First-principles data

DFT-PBEsol predicts that the band of the umbrella of CH3 bonded to O (3 modes per cell) at the reacting site before the step O-Hf(OMe)3* + H2S → O-Hf(OMe)2(SH)* + MeOH (earlier: Hf(OMe)4 monomer binds at O-H and loses OMe as MeOH) on hydroxylated α-cristobalite SiO<sub>2</sub>(101) (single silanols, 4.9 OH/nm²) (1.6 nm² cell) (remark: not checked against measurements) has an infrared intensity (per cell, field normal to the surface) of 0.3 km/mol.

r²SCAN+rVV10 predicts that the band of the bend of CH bonded to two C and Hf (mixed with the C-C stretch of CH bonded to two C and Hf; antisymmetric deformation of CH3 bonded to N; the highest in wavenumber of 6 such; 2 modes per cell) at the reacting site after the step HfCp(NMe2)3 → Hf(C5H5)(NMe2)2* + NMe2* on Si(100)-p(2×2) (clean, buckled dimers) (1.2 nm² cell) (remark: not checked against measurements; the product may have lower forms) has an infrared intensity (per cell, field normal to the surface) of 0.4 km/mol.